Computed values

compound; symmetry; theory; formation enthalpy [eV per atom]
F6 Hg1 In1 Li1; P4₂nm, no. 102; r2SCAN; -2.47